Relaxed structures from a DFT study of interstitial O near the interface of amorphous HfO2 on amorphous Al2O3

They can include metastable forms and reference structures, such as a clean host or a free molecule. Learned potentials proposed many of the starting structures, and made any amorphous part.

A periodic cell (Al52Hf40O159, charge +2), relaxed in r2SCAN:
251
Lattice="11 0 0 0 11 0 0 0 23.3476" pbc="T T T"
Al 3.302 7.157 0.048
O 0.744 4.506 0.155
Hf 0.045 6.542 0.251
Hf 1.188 9.487 0.332
Hf 4.689 2.273 0.438
O 9.663 3.075 0.517
O 2.423 0.152 0.562
O 3.751 5.449 0.557
O 7.075 7.242 0.646
Hf 8.167 1.829 0.809
Hf 4.488 9.99 1.012
O 10.015 8.206 1.146
Hf 8.04 8.927 1.077
O 1.72 7.605 1.218
O 4.397 7.827 1.371
O 8.574 10.963 1.486
O 7.479 4.974 1.601
O 0.968 1.916 1.68
Hf 5.371 5.812 1.835
O 6.298 9.813 1.816
O 4.412 1.12 2.021
O 5.066 3.739 1.962
O 10.187 5.626 2.033
Hf 0.046 3.743 2.124
O 0.852 9.878 2.346
Hf 2.331 0.705 2.75
O 7.081 1.759 2.653
O 3.425 9.911 2.744
O 1.661 4.374 2.991
Hf 2.882 7.974 3.127
Hf 10.644 8.353 3.114
O 8.432 9.016 3.17
Hf 8.446 5.259 3.335
O 3.904 6.26 3.341
Hf 7.37 10.865 3.354
O 9.532 3.461 3.528
O 6.588 6.44 3.517
Hf 5.296 2.606 3.648
O 1.137 7.197 3.743
O 3.477 1.811 4.134
O 9.425 6.969 4.182
O 7.068 3.951 4.349
O 1.253 0.832 4.444
O 8.955 0.524 4.489
Hf 2.611 5.062 4.522
O 4.51 4.203 4.601
Hf 7.472 7.917 4.739
O 6.325 9.71 4.709
Hf 8.38 2.481 5.022
O 10.755 9.148 4.974
O 3.22 8.352 5.097
O 6.446 1.537 5.184
Hf 10.74 0.092 5.454
O 1.859 3.48 5.543
Hf 5.777 5.513 5.59
O 7.798 5.998 5.708
O 5.755 7.524 5.889
O 1.44 6.04 6.001
Hf 10.62 7.175 6.019
Hf 4.675 9.27 6.021
O 4.17 0.236 6.14
Hf 2.635 1.626 6.056
O 10.136 5.084 6.102
O 10.298 2.049 6.168
O 8.553 8.605 6.246
O 3.912 5.585 6.695
O 1.477 0.003 6.81
O 4.291 2.779 6.925
O 8.141 3.158 6.882
Hf 0.676 4.136 7.031
Hf 5.669 1.249 7.201
O 0.946 8.226 7.28
Hf 8.471 5.084 7.443
O 9.962 10.606 7.417
O 6.345 5.031 7.517
Hf 2.631 6.96 7.517
O 7.75 0.809 7.582
Hf 7.974 9.817 7.631
O 5.917 10.089 7.697
O 1.631 2.418 7.847
O 9.671 6.909 7.827
O 3.709 8.705 7.865
Hf 9.469 1.782 8.06
Hf 0.787 9.989 8.3
O 10.098 3.796 8.406
Hf 4.726 4.171 8.382
O 1.44 5.467 8.401
O 4.015 0.849 8.813
O 5.968 2.546 8.805
O 3.842 6.152 9.297
O 0.039 0.783 9.38
O 8.543 9.166 9.393
Hf 4.376 9.921 9.432
O 8.407 5.471 9.508
O 3.175 3.632 9.647
Hf 2.218 1.71 9.673
Hf 9.464 7.212 9.801
O 2.191 10.386 9.778
O 1.68 7.613 9.889
O 0.388 8.339 9.919
O 8.9 2.159 9.987
O 5.891 8.442 10.025
Hf 2.056 5.254 10.288
O 0.836 3.674 10.516
Hf 9.564 4.014 10.524
O 5.947 10.952 10.488
Hf 5.533 1.977 10.714
O 5.542 4.081 10.771
Hf 4.702 7.074 10.899
O 10.614 5.956 10.954
Hf 7.363 9.603 11.094
O 3.701 8.839 11.165
Hf 10.21 0.886 11.299
O 3.688 1.613 11.278
O 8.123 7.525 11.382
Hf 1.647 9.024 11.598
O 1.284 1.451 11.652
O 9.311 8.381 11.689
O 8.288 0.298 11.765
O 3.115 6.111 11.898
O 8.24 4.402 12.03
O 10.177 2.744 12.128
Al 6.499 4.62 12.102
O 6.137 6.4 12.123
O 0.02 10.15 12.063
Al 0.883 3.204 12.251
O 6.435 2.154 12.591
Al 10.726 6.325 12.737
Al 2.752 1.277 12.77
O 1.087 7.507 12.864
O 6.954 9.015 13.002
O 0.688 4.838 13.056
Al 7.431 7.218 13.103
O 2.151 10.437 13.212
Al 8.114 1.362 13.283
O 2.255 2.963 13.383
O 9.054 6.303 13.538
O 4.233 0.665 13.649
Al 2.726 6.615 13.62
O 9.834 0.752 13.658
O 6.599 4.576 13.895
Al 0.316 10.696 13.896
Al 8.386 4.532 14.005
O 3.522 8.213 13.967
Al 5.617 1.606 14.117
O 8.619 2.797 14.288
Al 3.613 10.034 14.293
O 6.992 0.495 14.432
O 4.358 5.871 14.423
Al 6.846 9.738 14.643
Al 1.525 4.119 14.697
O 6.728 7.256 14.801
O 0.884 1.206 14.867
Al 10.215 2.122 14.91
Al 4.87 7.539 15.018
Al 5.366 4.624 15.137
O 1.949 5.862 15.08
O 5.188 9.489 15.241
O 10.815 9.638 15.208
O 10.816 3.833 15.301
O 5.203 2.809 15.368
O 8.204 9.187 15.626
O 8.425 5.198 15.803
O 3.066 10.81 15.791
Al 8.191 7.322 15.943
O 2.382 3.205 16.004
Al 2.188 1.352 16.058
O 9.965 7.088 16.21
O 9.646 1.211 16.317
Al 10.236 5.191 16.443
Al 9.31 10.414 16.372
Al 0.054 8.456 16.508
O 4.281 7.338 16.674
Al 2.279 6.271 16.829
O 5.834 4.897 16.879
Al 4.317 10.329 17.045
Al 5.5 2.402 17.147
O 1.618 7.93 17.165
O 5.308 0.728 17.336
O 7.243 2.851 17.339
Al 7.624 4.657 17.332
O 0.721 5.508 17.351
O 7.338 7.168 17.509
Al 8.508 1.66 17.564
O 10.344 9.694 17.636
O 8.007 10.98 17.608
O 2.489 1.55 17.762
Al 2.537 3.394 17.798
Al 5.588 7.618 17.821
O 9.584 4.378 17.94
O 3.189 5.179 17.912
O 5.51 9.339 18.013
O 2.942 10.077 18.225
O 4.41 3.165 18.417
Al 4.901 4.976 18.469
Al 2.102 8.66 18.708
Al 6.854 10.261 18.696
O 1.163 3.547 18.955
Al 0.153 5.048 19.033
O 9.115 2.056 19.14
O 7.603 5.12 19.073
O 5.305 6.585 19.189
Al 10.684 10.38 19.243
Al 2.671 0.513 19.277
Al 7.992 6.97 19.286
O 9.714 6.883 19.52
O 7.63 8.865 19.507
O 0.842 0.642 19.561
Al 8.81 3.842 19.595
O 0.666 8.992 19.693
O 1.108 6.256 19.979
O 3.051 7.92 19.963
O 6.692 0.434 20.1
Al 0.986 2.314 20.208
O 2.741 2 20.305
O 5.352 4.436 20.288
Al 3.973 3.213 20.409
O 9.437 10.78 20.397
Al 8.257 1.281 20.541
O 10.263 4.23 20.549
Al 10.993 7.558 20.469
O 3.765 10.648 20.563
Al 2.679 6.313 20.8
O 7.843 3.049 20.889
Al 5.709 6.096 21.003
O 7.257 6.98 21.021
O 2.98 4.537 21.146
Al 7.239 8.725 21.214
Al 3.972 8.89 21.162
Al 5.278 0.303 21.271
O 5.061 2.245 21.449
O 5.656 9.377 21.55
Al 6.381 3.494 21.661
O 4.314 6.973 21.744
O 0.47 2.414 21.92
Al 9.543 10.624 22.141
O 0.077 8.096 22.186
O 8.473 1.005 22.323
Al 10.367 3.869 22.347
O 6.371 5.1 22.441
O 8.384 9.303 22.443
O 1.934 6.353 22.457
O 9.436 5.544 22.734
O 3.108 8.964 22.808
Al 2.504 4.561 22.919
O 0.083 10.957 22.892
O 5.162 0.378 23.055
Al 1.34 1.542 23.284
O 6.621 2.723 23.322
O 2.818 2.794 23.253
Al 7.768 5.731 23.334

A periodic cell (Al52Hf40O159, charge +2), relaxed in r2SCAN:
251
Lattice="11 0 0 0 11 0 0 0 23.3476" pbc="T T T"
Al 3.31 7.161 0.014
O 0.758 4.514 0.15
Hf 0.061 6.552 0.223
Hf 1.197 9.489 0.342
Hf 4.697 2.304 0.435
O 9.679 3.087 0.516
O 3.759 5.455 0.536
O 2.43 0.157 0.565
O 7.112 7.254 0.643
Hf 8.18 1.847 0.809
Hf 4.514 9.992 0.965
O 10.077 8.242 1.143
Hf 8.079 8.934 1.081
O 1.753 7.594 1.175
O 4.42 7.835 1.329
O 8.598 10.981 1.489
O 7.496 4.978 1.581
O 0.982 1.922 1.684
Hf 5.373 5.829 1.823
O 6.324 9.828 1.777
O 4.417 1.176 2.024
O 5.083 3.77 1.955
O 10.215 5.673 2.038
Hf 0.075 3.762 2.126
O 0.928 9.812 2.384
O 7.093 1.779 2.659
O 3.487 9.944 2.695
Hf 2.353 0.712 2.753
O 1.676 4.365 3.006
Hf 2.913 8.008 3.062
Hf 10.698 8.252 3.126
O 8.443 9.01 3.164
Hf 8.444 5.265 3.309
O 3.935 6.294 3.33
Hf 7.387 10.876 3.327
O 9.544 3.484 3.523
O 6.607 6.455 3.509
Hf 5.282 2.634 3.643
O 1.228 7.113 3.69
O 3.474 1.825 4.146
O 9.417 6.955 4.21
O 1.251 0.852 4.447
O 7.086 3.987 4.352
O 8.954 0.549 4.483
Hf 2.575 5.176 4.538
O 4.49 4.22 4.593
Hf 7.449 7.943 4.731
O 6.318 9.745 4.677
Hf 8.379 2.51 5.021
O 3.182 8.48 5.006
O 10.771 9.126 4.951
O 6.437 1.583 5.192
Hf 10.731 0.081 5.425
O 1.877 3.544 5.57
Hf 5.713 5.556 5.581
O 7.739 6.067 5.786
O 5.729 7.582 5.85
O 1.292 6.071 6.017
Hf 4.642 9.3 5.974
O 4.171 0.28 6.124
Hf 2.622 1.667 6.063
Hf 10.461 7.196 6.103
O 10.28 2.07 6.166
O 10.033 5.089 6.157
O 8.549 8.644 6.242
O 3.798 5.819 6.441
O 1.46 0.021 6.814
O 8.086 3.155 6.906
O 4.313 2.822 7.001
Hf 0.628 4.16 7.021
Hf 5.675 1.255 7.163
O 0.853 8.237 7.301
O 9.944 10.616 7.391
O 6.231 5.054 7.528
Hf 8.383 5.094 7.478
Hf 2.552 6.968 7.495
O 7.744 0.783 7.568
Hf 7.97 9.804 7.683
O 5.899 10.099 7.688
O 1.598 2.445 7.846
O 3.659 8.716 7.814
O 9.528 6.934 7.889
Hf 9.447 1.79 8.049
Hf 0.736 10 8.278
O 10.05 3.807 8.429
O 1.439 5.442 8.408
Hf 4.818 4.063 8.561
O 3.905 0.81 8.746
O 5.989 2.432 8.883
O 3.851 6.133 9.247
O 0.031 0.797 9.368
Hf 4.368 9.914 9.354
O 8.648 9.275 9.473
Hf 2.217 1.716 9.641
O 8.33 5.469 9.571
O 3.141 3.628 9.681
O 2.152 10.348 9.79
Hf 9.364 7.199 9.903
O 1.626 7.606 9.876
O 5.969 8.425 9.946
O 8.876 2.134 9.989
O 0.318 8.315 9.951
Hf 2.068 5.269 10.303
O 0.804 3.722 10.532
Hf 9.553 3.992 10.529
O 5.89 10.929 10.454
O 5.569 4.058 10.743
Hf 5.594 1.907 10.82
Hf 4.756 7.067 10.82
O 10.534 5.967 11.018
O 3.73 8.797 11.077
Hf 7.33 9.609 11.106
Hf 10.186 0.881 11.281
O 3.718 1.591 11.265
O 8.418 7.839 11.545
Hf 1.664 9.133 11.476
O 1.297 1.444 11.625
O 8.261 0.288 11.783
O 3.295 5.993 11.88
O 8.224 4.328 12.029
O 10.979 10.149 12.034
O 10.18 2.716 12.123
Al 6.508 4.663 12.077
O 6.227 6.434 12.051
Al 0.885 3.187 12.242
O 1.527 7.364 12.617
O 6.445 2.098 12.655
Al 2.761 1.276 12.758
Al 10.579 6.182 12.814
Al 7.497 7.296 13.024
O 6.853 9.079 13.008
O 0.656 4.796 13.073
O 2.157 10.395 13.182
Al 8.116 1.331 13.328
O 2.278 2.966 13.354
O 0.288 7.717 13.368
O 4.238 0.646 13.645
O 8.943 6.206 13.562
Al 2.95 6.537 13.616
O 9.826 0.731 13.669
O 6.551 4.516 13.866
Al 0.304 10.667 13.881
Al 8.32 4.491 14.033
O 3.644 8.194 13.963
Al 5.618 1.566 14.177
O 8.622 2.773 14.313
Al 3.628 10.007 14.288
O 7.005 0.485 14.499
O 4.451 5.867 14.455
Al 1.532 4.11 14.685
Al 6.848 9.727 14.678
O 0.906 1.2 14.818
O 6.771 7.296 14.765
Al 10.231 2.109 14.914
O 2.031 5.835 15.032
Al 4.948 7.55 15.048
Al 5.389 4.58 15.167
O 10.828 3.816 15.308
O 5.202 9.513 15.316
O 10.807 9.691 15.256
O 5.209 2.776 15.416
O 8.227 9.187 15.633
O 8.407 5.159 15.821
O 3.073 10.8 15.776
Al 8.195 7.322 15.937
Al 2.192 1.336 16.04
O 2.39 3.188 15.983
O 9.962 7.066 16.192
O 9.69 1.215 16.341
Al 10.232 5.173 16.434
Al 9.338 10.414 16.385
Al 0.052 8.439 16.493
O 4.315 7.333 16.682
Al 2.291 6.258 16.793
O 5.85 4.881 16.895
Al 4.337 10.307 17.033
O 1.627 7.917 17.135
Al 5.518 2.378 17.192
O 0.736 5.493 17.313
O 5.325 0.705 17.38
O 7.258 2.84 17.376
Al 7.633 4.649 17.36
O 7.346 7.169 17.508
Al 8.544 1.663 17.581
O 8.028 10.988 17.615
O 2.501 1.542 17.743
O 10.338 9.655 17.656
Al 2.545 3.383 17.778
Al 5.603 7.621 17.842
O 9.604 4.379 17.949
O 3.2 5.169 17.883
O 5.513 9.334 18.045
O 2.948 10.07 18.204
O 4.411 3.158 18.425
Al 4.901 4.973 18.468
Al 2.115 8.648 18.682
Al 6.856 10.279 18.694
O 1.178 3.538 18.94
Al 0.177 5.041 19.01
O 7.629 5.13 19.09
O 9.148 2.064 19.156
O 5.313 6.575 19.193
Al 10.698 10.367 19.244
Al 2.684 0.506 19.259
Al 8.01 6.986 19.289
O 0.854 0.637 19.545
O 9.729 6.899 19.509
O 7.633 8.876 19.511
Al 8.837 3.852 19.609
O 0.698 8.992 19.69
O 1.131 6.263 19.936
O 3.077 7.92 19.936
O 6.713 0.444 20.106
Al 0.997 2.307 20.198
O 2.751 1.992 20.295
O 5.368 4.434 20.279
Al 3.982 3.208 20.396
O 9.457 10.783 20.401
Al 8.279 1.286 20.548
O 10.295 4.244 20.549
Al 0.015 7.558 20.452
O 3.791 10.65 20.539
Al 2.698 6.314 20.77
O 7.867 3.058 20.898
Al 5.724 6.097 20.995
O 7.268 6.991 21.024
O 2.993 4.537 21.121
Al 3.984 8.898 21.141
Al 7.247 8.737 21.22
Al 5.29 0.32 21.264
O 5.076 2.252 21.435
O 5.663 9.389 21.574
Al 6.394 3.499 21.651
O 4.326 6.977 21.727
O 0.48 2.411 21.914
Al 9.559 10.629 22.143
O 0.082 8.095 22.167
O 8.491 1.011 22.328
Al 10.384 3.87 22.345
O 6.38 5.107 22.433
O 1.941 6.35 22.42
O 8.402 9.309 22.443
O 9.449 5.547 22.726
O 3.109 8.973 22.78
Al 2.513 4.567 22.896
O 0.093 10.96 22.906
O 5.165 0.412 23.047
O 2.824 2.802 23.238
Al 1.35 1.546 23.285
O 6.633 2.733 23.315
Al 7.781 5.742 23.316

A periodic cell (Al52Hf40O159, charge +2), relaxed in r2SCAN:
251
Lattice="11 0 0 0 11 0 0 0 23.3476" pbc="T T T"
Al 7.78 5.719 0.003
Al 3.304 7.164 0.042
O 0.745 4.512 0.164
Hf 0.047 6.543 0.26
Hf 1.175 9.492 0.335
Hf 4.687 2.292 0.437
O 9.652 3.076 0.524
O 3.758 5.453 0.548
O 2.408 0.157 0.564
O 7.051 7.212 0.677
Hf 8.159 1.821 0.79
Hf 8.015 8.914 1.04
Hf 4.47 9.999 1.007
O 9.992 8.199 1.137
O 1.715 7.606 1.211
O 4.386 7.837 1.369
O 8.564 10.949 1.463
O 7.482 4.953 1.606
O 0.955 1.917 1.682
Hf 5.369 5.824 1.837
O 6.287 9.816 1.784
O 4.402 1.13 2.018
O 5.07 3.744 1.958
O 10.179 5.628 2.036
Hf 0.037 3.742 2.131
O 0.83 9.872 2.346
O 7.072 1.751 2.634
O 3.411 9.916 2.742
Hf 2.323 0.712 2.753
O 1.654 4.372 2.99
Hf 2.864 7.974 3.12
Hf 10.621 8.347 3.112
O 8.411 9.002 3.149
Hf 8.437 5.252 3.341
O 3.889 6.263 3.332
Hf 7.365 10.855 3.331
O 9.53 3.462 3.54
O 6.577 6.427 3.522
Hf 5.287 2.604 3.643
O 1.122 7.191 3.722
O 3.458 1.828 4.126
O 9.406 6.967 4.189
O 7.062 3.944 4.352
O 8.946 0.519 4.473
O 1.249 0.82 4.452
Hf 2.601 5.065 4.521
O 4.504 4.208 4.589
Hf 7.454 7.919 4.731
O 6.294 9.697 4.663
Hf 8.371 2.474 5.024
O 10.738 9.137 4.977
O 3.193 8.336 5.096
O 6.438 1.533 5.177
Hf 10.724 0.083 5.451
O 1.847 3.48 5.542
Hf 5.77 5.508 5.586
O 7.785 5.997 5.718
O 5.737 7.518 5.875
O 1.414 6.041 5.997
Hf 10.575 7.174 6.041
Hf 4.66 9.266 5.994
O 4.164 0.23 6.088
Hf 2.621 1.616 6.055
O 10.114 5.087 6.121
O 10.282 2.044 6.163
O 8.52 8.632 6.238
O 3.894 5.574 6.683
O 1.459 10.99 6.821
O 4.283 2.775 6.897
O 8.129 3.152 6.888
Hf 0.667 4.141 7.029
Hf 5.648 1.232 7.187
O 0.913 8.207 7.302
O 9.945 10.613 7.404
O 6.329 5.028 7.526
Hf 8.449 5.086 7.459
Hf 2.616 6.954 7.504
O 7.731 0.8 7.583
Hf 7.973 9.812 7.662
O 5.904 10.078 7.665
O 1.617 2.425 7.835
O 9.593 6.924 7.828
O 3.696 8.694 7.844
Hf 9.451 1.779 8.053
Hf 0.759 9.976 8.307
O 10.085 3.796 8.413
Hf 4.697 4.158 8.355
O 1.443 5.458 8.406
O 3.923 0.801 8.7
O 5.917 2.524 8.809
O 3.841 6.151 9.29
O 0.037 0.779 9.371
O 8.648 9.242 9.429
Hf 4.36 9.919 9.395
O 8.396 5.463 9.547
Hf 2.222 1.692 9.638
O 3.182 3.625 9.647
Hf 9.429 7.184 9.849
O 2.167 10.352 9.785
O 1.643 7.597 9.922
O 8.893 2.144 9.989
O 0.344 8.313 9.957
O 5.933 8.434 9.979
Hf 2.066 5.248 10.298
O 5.929 10.975 10.402
O 0.856 3.644 10.5
Hf 9.591 3.984 10.528
Hf 5.576 1.998 10.747
O 5.556 4.087 10.808
Hf 4.742 7.067 10.879
O 10.64 5.937 10.955
O 3.72 8.816 11.113
Hf 7.343 9.617 11.056
O 3.718 1.58 11.227
Hf 10.223 0.848 11.291
O 8.492 7.839 11.483
O 1.311 1.397 11.631
Hf 1.661 9.008 11.599
O 8.303 0.271 11.757
O 3.174 6.09 11.899
O 8.267 4.377 12.033
O 6.272 6.458 12.048
O 10.212 2.709 12.115
Al 6.54 4.682 12.089
O 10.997 10.094 12.078
Al 0.93 3.139 12.226
O 6.479 2.094 12.603
Al 2.797 1.23 12.733
Al 10.804 6.241 12.746
O 1.111 7.477 12.85
O 0.77 4.774 13.013
Al 7.614 7.299 12.965
O 6.95 9.075 12.959
O 2.168 10.412 13.22
Al 8.133 1.34 13.285
O 2.301 2.9 13.366
O 9.149 6.256 13.513
O 4.291 0.619 13.586
O 9.849 0.738 13.648
Al 2.792 6.607 13.625
O 6.591 4.54 13.873
O 3.614 8.197 13.877
Al 0.323 10.681 13.902
Al 8.39 4.513 13.991
Al 5.65 1.565 14.122
O 8.64 2.78 14.277
Al 3.675 10.009 14.27
O 7.037 0.481 14.471
O 4.395 5.877 14.471
Al 6.882 9.718 14.618
Al 1.559 4.108 14.662
O 6.861 7.251 14.667
O 0.891 1.196 14.866
Al 10.233 2.111 14.895
Al 5.013 7.552 14.938
O 1.943 5.856 15.042
Al 5.387 4.583 15.144
O 5.231 9.454 15.176
O 10.78 9.653 15.217
O 10.847 3.817 15.268
O 5.228 2.746 15.392
O 8.194 9.162 15.665
O 3.135 10.881 15.749
O 8.44 5.15 15.776
Al 8.229 7.258 15.882
Al 2.195 1.39 16.039
O 2.414 3.222 15.98
O 9.987 7.048 16.137
O 9.679 1.214 16.319
Al 10.251 5.162 16.406
Al 9.267 10.431 16.383
Al 10.961 8.468 16.514
O 5.03 7.169 16.695
O 3.633 7.668 16.706
Al 2.225 6.326 16.801
O 5.861 4.757 16.899
Al 4.189 10.404 17.105
Al 5.54 2.469 17.2
O 1.435 7.924 17.233
O 0.722 5.477 17.327
O 7.295 2.853 17.407
Al 7.662 4.694 17.362
O 5.339 0.752 17.522
O 7.522 6.992 17.516
O 7.967 0.038 17.586
Al 8.572 1.685 17.573
O 2.499 1.575 17.748
O 10.267 9.694 17.656
Al 2.553 3.437 17.776
O 9.586 4.379 17.934
O 3.205 5.235 17.851
O 5.355 9.411 17.97
Al 6 7.828 18.106
O 2.809 10.134 18.22
O 4.38 3.207 18.435
Al 4.898 5.065 18.438
Al 6.591 10.545 18.531
Al 2.091 8.648 18.694
O 1.187 3.575 18.943
Al 0.173 5.066 19.02
O 7.642 5.065 19.149
O 9.18 2.011 19.167
O 5.389 6.624 19.222
Al 10.666 10.383 19.242
Al 2.598 0.551 19.297
Al 8.069 6.837 19.342
O 7.297 8.799 19.299
O 9.764 6.907 19.548
O 0.776 0.694 19.564
Al 8.842 3.784 19.604
O 0.679 9.029 19.719
O 1.132 6.27 19.967
O 3.055 7.932 19.959
O 6.661 0.453 20.106
Al 0.948 2.369 20.216
O 2.704 2.024 20.322
O 5.34 4.466 20.283
Al 3.957 3.235 20.382
O 9.366 10.679 20.376
Al 8.252 1.244 20.536
O 10.297 4.202 20.545
Al 0.043 7.583 20.489
O 3.737 10.668 20.541
Al 2.699 6.322 20.802
O 7.839 3.007 20.871
Al 5.739 6.117 21.011
O 7.305 7.024 21.026
O 2.97 4.545 21.144
Al 7.195 8.785 21.089
Al 3.951 8.913 21.156
Al 5.237 0.332 21.271
O 5.042 2.262 21.43
O 5.628 9.405 21.54
Al 6.378 3.498 21.626
O 4.323 6.98 21.745
O 0.461 2.419 21.942
Al 9.529 10.581 22.129
O 0.081 8.106 22.201
O 8.491 0.986 22.308
Al 10.37 3.87 22.364
O 6.414 5.103 22.412
O 8.328 9.286 22.394
O 1.933 6.36 22.452
O 9.442 5.537 22.729
O 3.099 8.973 22.803
Al 2.503 4.567 22.916
O 0.07 10.94 22.869
O 5.131 0.395 23.05
Al 1.341 1.551 23.287
O 6.619 2.719 23.294
O 2.813 2.801 23.26
